Computed values

Compound	Symmetry	Method	Remark	Energy of mixing ΔE_mix (reference states: VB and NbB, both in space group I41/amd) [meV/atom]
VNbB2	#109	r2SCAN+D3(BJ)	doubtful: it includes the strain energy of another functional's geometry	54.20